Calculated properties

rigid-ion Morse (force field) gives titanium orthosilicate (Cmmm) (under biaxial strain of +0.5% in the (010) plane) a strain energy of 0.945 meV per atom and an average in-plane stress (tensile positive) of 3.203 GPa.
PET-OMat-S (machine-learned potential) gives GaVCGe (R3m) a C44 of 27.84 GPa, a Voigt-Reuss-Hill Poisson ratio ν_VRH of 0.386, a polycrystalline longitudinal sound velocity of 4.889 km/s, an aggregate shear-wave velocity V_S of 2.105 km/s and a Debye characteristic temperature from elastic data of 282.9 K.
LAK predicts that ordered Mg0.25Cd0.125Zn0.625O (Cm) (under biaxial strain of -0.5% in the (001) plane) has a calculated bandgap of 1.52 eV.
PBEsol gives YScBN3 (Imm2) a CBM effective mass of 0.44 m₀.
PBE gives Rb4CuPBr3 (P-6m2) (at p = 2 GPa) a magnetization M of 0.01 μB per atom.
PBEsol predicts that B2 HfIr (Pm-3m) (remark: doubtful: the cell is unstable against strain in DFT) has a C11 of 182.5 GPa, a C12 of 238.7 GPa and a C44 of 76.63 GPa.
PET-OMat-S+D3(BJ) (machine-learned potential) gives InScB2S6 (R-3) a softest optical mode frequency at q = 0 (negative if unstable) of 62.51 cm-1.
HSE06 gives a 2D sheet of VSSe (remark: doubtful) an electron affinity of 5.70 eV.
PBE gives cesium silver oxide (CsAg3O2) (P-3m1) (remark: without LO-TO splitting) a maximum zone-center phonon frequency (no LO-TO splitting) of 495 cm-1.
PBEsol predicts that hafnium vanadium oxide (Hf3VO8) (Pmmm) has a mass density of 9.782 g/cc, an average nearest-neighbor distance ⟨d_NN⟩ of 2.113 Å, an a-axis length of 3.504 Å, a cell length b of 4.945 Å, a c-axis length of 7.000 Å and an average distance from the V site to its 8 nearest neighbors of 2.092 Å.
PBEsol predicts that Ga4PBi2Sb (I-42m) (at 0.5 GPa) has a calculated bandgap of 0.00 eV.
PBEsol predicts that ordered Sc0.8Al0.2N (R-3m) (under biaxial strain of +1.2% in the (0001) plane) has an a-axis length of 3.146 Å, a c-axis length of 37.71 Å, a mass density of 4.269 g/cc, an average nearest-neighbor distance ⟨d_NN⟩ of 2.200 Å, a min. Sc–1NN distance of 2.225 Å and a maximum distance from Sc to its first-shell neighbors of 2.230 Å.